| Compound | Symmetry | Case | Method | Electron work function [eV] |
|---|---|---|---|---|
| PtCuAl$_3$(11$\bar{2}$0) surface | P3m1 | film thickness 4.2 Å | PBE | 4.64 |
| ZrSnSe4 | P2/m | sheet, 2 layers | optB88-vdW | 6.08 |
| Cu3Au-type MnPt$_3$(111) surface | - | film thickness 6.8 Å | r2SCAN | 5.18 |
| Nb$_5$Sb$_4$(001) surface | I4/m | film thickness 3.6 Å | PBE | 4.23 |